Simulation summary

The etch step CF3I(g) → CF3 (on 1 O and 1 Ti) + I (on 1 Ti) (CF3I breaking its C-I bond) on pristine anatase TiO2(101) (simulation box with 1.16 nm² in-plane area) was studied in rev-vdW-DF2//r²SCAN+rVV10 (remark: not checked against measurements), where its adsorption energy before reaction (negative if bound) equals -0.46 eV and its reaction energy (from the separated reactants to the product) equals -1.09 eV.
The reaction H2S(g) → SH* + H* (dissociative adsorption; SH goes to the Al atom and H to the As atom) at two bonded surface atoms (bare Al and bare As) on clean AlAs(110) slab (simulation box cross-sectional area: 1.36 nm2) was studied in rev-vdW-DF2//r²SCAN+rVV10 (remark: not checked against measurements), where its adsorption energy before reaction (negative if bound) equals -1.00 eV and its reaction energy (from the separated reactants to the product) equals -1.16 eV.
Within HSE06-D3(BJ)//r²SCAN+rVV10 with a ωB97M-V cluster correction, the etch step (*CH2)Si(CH3)3 + HF(g) → *CH3 + SiF(CH3)3(g) (HF breaking the last Si-C back bond) on α-cristobalite SiO2(101) with 4.9 single silanols per nm² (1.63 nm² cell) (remark: not checked against measurements) is found to have an adsorption energy before reaction (negative if bound) of -0.62 eV, a reaction energy (from the separated reactants to the separated products) of -1.19 eV, a reaction energy (from the separated reactants to the adsorbed products, before desorption) of -1.84 eV and a desorption energy of the gaseous product of 0.66 eV.
Within HSE06-D3(BJ)//r²SCAN+rVV10, the reaction O-ZnMe* + H2O → O-Zn(OH)* + CH4 (co-reactant's ligand exchange; following O-H* + ZnMe2 → O-ZnMe* + CH4; the grafted Zn is bonded to one O and one OH of the surface) on hydroxylated bixbyite In2O3(111), with 3.4 bridging OH per nm² (1.78 nm² cell) (remark: not checked against measurements) is found to have an adsorption energy before reaction (negative if bound) of -1.02 eV, a reaction energy (from the separated reactants to the separated products) of -0.28 eV, a reaction energy (from the separated reactants to the separated products, at the best site found) of -0.59 eV, a reaction energy (from the separated reactants to the adsorbed products, before desorption) of -0.58 eV and a desorption energy of the gaseous product of 0.30 eV.
Within ωB97M-V//r²SCAN+rVV10 with a CCSD(T) cluster correction, the reaction Ge-H* + InMe3 → Ge-InMe2* + CH4 (ligand exchange on a hydrogen-ended surface) on Ge(111) whose outermost Ge atoms each hold one H (slab model with a 1.25 nm² lateral cell) (remark: not checked against measurements) is found to have an adsorption energy before reaction (negative if bound) of -0.46 eV, a reaction energy (from the separated reactants to the separated products) of -1.45 eV, a reaction energy (from the separated reactants to the adsorbed products, before desorption) of -1.64 eV and a desorption energy of the gaseous product of 0.19 eV.
Within RPBE//r²SCAN+rVV10, the etch step *NH + HF(g) → F (on 1 Zr) + *NH-H (HF splitting its H-F bond; once the site has reacted with 1 HF) on bare ZrN(100) surface (periodic surface cell, 1.36 nm² in area) (remark: not checked against measurements) is found to have an adsorption energy before reaction (negative if bound) of -0.77 eV and a reaction energy (from the separated reactants to the product) of -1.88 eV.
The reaction H(g) + F* → HF(g) (abstraction by a radical) at a surface Si atom on F-passivated Si(111) (slab model with a 1.15 nm² lateral cell) was studied in HSE06-D3(BJ)//r²SCAN+rVV10 with a CCSD(T) cluster correction (remark: not checked against measurements), where its adsorption energy before reaction (negative if bound) equals -0.01 eV, its reaction energy (from the separated reactants to the separated products) equals -0.30 eV, its reaction energy (from the separated reactants to the adsorbed products, before desorption) equals -0.51 eV and its desorption energy of the gaseous product equals 0.21 eV.
Within rev-vdW-DF2//r²SCAN+rVV10, the reaction N-TiF3* + NH3 → N-TiF2(NH2)* + HF (co-reactant's ligand exchange; following N-H* + TiF4 → N-TiF3* + HF; the grafted Ti is bonded to one N of the surface) on TiN(111), with a full layer of NH in the places of the next N (slab model with a 0.93 nm² lateral cell) (remark: not checked against measurements) is found to have an adsorption energy before reaction (negative if bound) of -0.42 eV, a reaction energy (from the separated reactants to the separated products) of 1.26 eV, a reaction energy (from the separated reactants to the adsorbed products, before desorption) of 0.64 eV and a desorption energy of the gaseous product of 0.62 eV.
The reaction B(C2H5)3(g) → B(C2H5)2* + C2H5* (dissociative adsorption; B(C2H5)2 goes to the N atom and C2H5 to the Ga atom) at two top atoms that face each other across a trough (bare Ga and bare N) on clean GaN(10-10) (1.32 nm² cell) was studied in r²SCAN+rVV10 (remark: not checked against measurements), where its adsorption energy before reaction (negative if bound) equals -1.65 eV and its reaction energy (from the separated reactants to the product) equals -1.88 eV.
The reaction N2H4 → NHNH2* + H* (dissociative adsorption) on adsorbate-free Ti(0001) (slab model with a 1.19 nm² lateral cell) was studied in rev-vdW-DF2//r²SCAN+rVV10 (remark: not checked against measurements; its electronic state is in doubt; may bind too weakly, as it quenches the slab's magnetism in r2SCAN+rVV10; r2SCAN+rVV10's magnetism here may be an artefact), where its adsorption energy before reaction (negative if bound) equals -1.64 eV.
Within rev-vdW-DF2//r²SCAN+rVV10, the ligand transfer F* + SiI(CH3)3 → I* + SiF(CH3)3, which hands I to a top Zn atom (originally bonded to 4 F and 1 O) on fluorinated wurtzite ZnO(10-10), with 11.9 F per nm² (1.34 nm² cell) (remark: not checked against measurements; the surface is metastable, as it has a lower form) is found to have an adsorption energy before reaction (negative if bound) of -0.54 eV, a reaction energy (from the separated reactants to the separated products) of -1.28 eV, a reaction energy (from the separated reactants to the adsorbed products, before desorption) of -1.69 eV and a desorption energy of the gaseous product of 0.41 eV.
The reaction O-H* + As(NMe2)3 → O-As(NMe2)2* + HNMe2 (first ligand exchange) on hydroxylated α-phase Al2O3(0001) at 15.3 bridging OH per nm² (simulation box cross-sectional area: 1.37 nm2) was studied in r²SCAN+rVV10 (remark: not checked against measurements), where its adsorption energy before reaction (negative if bound) equals -0.74 eV, its reaction energy (from the separated reactants to the separated products) equals -0.44 eV, its reaction energy (from the separated reactants to the separated products, at the best site found) equals -0.56 eV and its reaction energy (from the separated reactants to the adsorbed products, before desorption) equals 0.39 eV.
The etch step (*C)3CH + HCl(g) → (*C)2CHCl + *CH (HCl breaking the C-C back bond) on fully H-terminated diamond(111) (1 ML, one H per top-layer C) (simulation box with 0.88 nm² in-plane area) was studied in rev-vdW-DF2//r²SCAN+rVV10 (remark: not checked against measurements), where its adsorption energy before reaction (negative if bound) equals -0.13 eV.
The reaction O-H* + WF6 → O-WF5* + HF (first ligand exchange) on OH-terminated β-Ga2O3(010) with 5.8 terminal OH/nm² plus 5.8 bridging OH/nm² (slab model with a 1.37 nm² lateral cell) was studied in ωB97M-V//r²SCAN+rVV10 (remark: not checked against measurements; a more strongly bound state lies off this path), where its adsorption energy before reaction (negative if bound) equals -1.09 eV.
Within RPBE//r²SCAN+rVV10, the etch step *W + *OH + HCl(g) → *W-Cl + H2O(g) (HCl turning OH into H2O; once the site has reacted with 1 HCl) on WO3(001) (monoclinic phase, bare surface) (periodic surface cell, 1.08 nm² in area) (remark: not checked against measurements) is found to have an adsorption energy before reaction (negative if bound) of 0.05 eV, a reaction energy (from the separated reactants to the separated products) of 1.79 eV and a reaction energy (from the separated reactants to the adsorbed products, before desorption) of 0.19 eV.
Within RPBE//r²SCAN+rVV10, the reaction Zn(CH3)2(g) → ZnCH3* + CH3* (dissociative adsorption; ZnCH3 goes to the Sb atom and CH3 to the Al atom) at two bonded surface atoms (bare Al and bare Sb) on clean AlSb(110) (1.61 nm² cell) (remark: not checked against measurements) is found to have an adsorption energy before reaction (negative if bound) of 0.16 eV and a reaction energy (from the separated reactants to the product) of -0.60 eV.
Within r²SCAN+rVV10, the etch step (*N)2SiF2 + HCl(g) → (*N)SiClF2 + *NH (HCl breaking the Si-N back bond; once the site has reacted with 1 HF) on β-Si3N4(10-10) with 4.5 NH2 and 4.5 NH per nm² (1.32 nm² cell) (remark: not checked against measurements; a proton is already shared or passed in the adsorbed state) is found to have an adsorption energy before reaction (negative if bound) of -1.26 eV.
Within rev-vdW-DF2//r²SCAN+rVV10, the reaction Zn(CH3)2(g) → ZnCH3* + CH3* (dissociative adsorption; ZnCH3 goes to the As atom and CH3 to the In atom) at a threefold atom at the trench's edge and the dimer atom that it bears (bare In and bare As) on clean InAs(001)-β2(2×4) (slab model with a 2.96 nm² lateral cell) (remark: not checked against measurements) is found to have an adsorption energy before reaction (negative if bound) of -0.56 eV and a reaction energy (from the separated reactants to the product) of -0.75 eV.
The reaction Cl(g) + H* → HCl(g) (abstraction by a radical) at a surface C atom on H-covered diamond(110) (1.07 nm² cell) was studied in r²SCAN+rVV10 (remark: not checked against measurements; the surface has already gained unpaired spins), where its adsorption energy before reaction (negative if bound) equals -1.29 eV.
The reaction PH3(g) + CH3* → PH2* + CH4(g) (exchange with a surface group; the molecule's H atom bonds to the surface group's C atom, and the rest of the molecule stays on the surface) at a surface Ga atom on GaAs(111)A-2×2, otherwise clean (co-adsorbed H on an adjacent As, slab supercell with 1.66 nm² surface area per side) was studied in HSE06-D3(BJ)//r²SCAN+rVV10 (remark: not checked against measurements), where its adsorption energy before reaction (negative if bound) equals -0.76 eV, its reaction energy (from the separated reactants to the separated products) equals -0.84 eV, its reaction energy (from the separated reactants to the adsorbed products, before desorption) equals -1.04 eV and its desorption energy of the gaseous product equals 0.21 eV.
The etch step (*Ge)(*GeH)(*Si)Si(OH) + HBr(g) → (*Ge)(*Si)SiBr(OH) + *GeH2 (HBr breaking the Si-Ge dimer bond) on Si0.5Ge0.5(100) fully covered by OH–Si–Ge–H dimers, with the adsorbates on alternating sides of the row (scission of the 2.46 Å bond at the Si center initially coordinated by one O (1.66 Å), one Si (2.36 Å) and two Ge (2.40, 2.46 Å), 1.22 nm² cell) was studied in RPBE//r²SCAN+rVV10 (remark: not checked against measurements; one random arrangement of the alloy), where its adsorption energy before reaction (negative if bound) equals -0.09 eV and its reaction energy (from the separated reactants to the product) equals -0.33 eV.
Within rev-vdW-DF2//r²SCAN+rVV10, the ligand transfer F* + AlCl(CH3)2 → CH3* + AlFCl(CH3), which hands CH3 to a top Y atom (originally bonded to 3 O and 3 F) on fluorinated bixbyite Y2O3(111), with 3.1 F per nm² (1.94 nm² cell) (remark: not checked against measurements; the reagent may bind far more strongly at the surface's O) is found to have an adsorption energy before reaction (negative if bound) of -2.02 eV.
Within HSE06-D3(BJ)//r²SCAN+rVV10, the reaction O-SiH2(NHtBu)* + H2O → O-SiH2(OH)* + tBuNH2 (co-reactant's ligand exchange; following O-H* + SiH2(NHtBu)2 → O-SiH2(NHtBu)* + tBuNH2; the grafted Si is bonded to two O of the surface) on hydroxylated monoclinic HfO2(-111) with 2.3 terminal and 2.3 bridging OH/nm² (slab model with a 1.31 nm² lateral cell) (remark: not checked against measurements) is found to have an adsorption energy before reaction (negative if bound) of -1.30 eV and a reaction energy (from the separated reactants to the separated products, at the best site found) of -0.32 eV.
The ligand transfer O* + COCl2 → O-COCl* + Cl*, which hands Cl to a top Sn atom (originally bonded to 5 O) on clean rutile SnO2(110) surface (periodic surface cell, 1.29 nm² in area) was studied in HSE06-D3(BJ)//r²SCAN+rVV10 (remark: not checked against measurements; sensitive to the slab's thickness), where its adsorption energy before reaction (negative if bound) equals -1.29 eV, its reaction energy (from the separated reactants to the product) equals -2.98 eV and its reaction energy (from the separated reactants to the product, at the best site found) equals -3.12 eV.
The ligand transfer F* + SiCl3(CH3) → Cl* + SiFCl2(CH3), which hands Cl to a top Zn atom (originally bonded to 5 F) on (110) surface of ZnF2 (periodic surface cell, 1.65 nm² in area) was studied in rev-vdW-DF2//r²SCAN+rVV10 (remark: not checked against measurements), where its adsorption energy before reaction (negative if bound) equals -0.80 eV, its reaction energy (from the separated reactants to the separated products) equals -0.76 eV, its reaction energy (from the separated reactants to the adsorbed products, before desorption) equals -0.98 eV and its desorption energy of the gaseous product equals 0.23 eV.
Within RPBE//r²SCAN+rVV10, the ligand transfer O* + TiF4 → O-TiF3* + F*, which hands F to a top Mg atom (originally bonded to 5 O) on bare MgO(100) (1.41 nm² cell) (remark: not checked against measurements) is found to have an adsorption energy before reaction (negative if bound) of -0.82 eV and a reaction energy (from the separated reactants to the product) of 0.75 eV.
Within rev-vdW-DF2//r²SCAN+rVV10, the reaction H2 → H* + H* (dissociative adsorption) on adsorbate-free Ni(111) (slab model with a 0.83 nm² lateral cell) (remark: not checked against measurements) is found to have an adsorption energy before reaction (negative if bound) of -0.24 eV and a reaction energy (from the separated reactants to the product) of -1.06 eV.
Within r²SCAN+rVV10, the reaction PH3(g) → PH2* + H* (dissociative adsorption) at two neighbouring top atoms (bare Si and bare Si) on otherwise H-covered 4H-SiC(0001) (slab model with a 0.98 nm² lateral cell) (remark: not checked against measurements; its electronic state is in doubt) is found to have an adsorption energy before reaction (negative if bound) of -1.01 eV and a reaction energy (from the separated reactants to the product) of -3.25 eV.